Crystal & System & Theory & Remark & Infrared intensity per cell for polarization perpendicular to the surface [km/mol] \\
\hline
a-SiO$_{2}$ (4.1 OH/nm²) & band of the symmetric Si-Cl stretch of Cl bonded to Si (the higher in wavenumber of 2 such; one mode per cell) at the reacting site after the step O-H* + Si2Cl6 → O-Si(SiCl3)Cl2* + HCl (SiCl3 = trichlorosilyl), 1.5 nm² cell & rev-vdW-DF2 & not checked against measurements; one small patch, and a learned potential made the glass; the product may have lower forms; less sure, as it couples to atoms that were held & 23 \\